First-principles data

Crystal  System  Method  Remark  sum of the infrared intensities of their stretching vibrations after the step, for light polarized along the surface normal [km/mol]
AlN(10-10) passivated with one OH group on every outermost Al and one H atom on every outermost N  those unreacted O-H bonds that were held in place (2 per cell) around the step O-H* + MoO2Cl2 → O-MoO2Cl* + HCl, simulation cell of 0.9 nm²  finite-field PBEsol  not checked against measurements; the product may have lower forms; each bond is taken as a local mode  17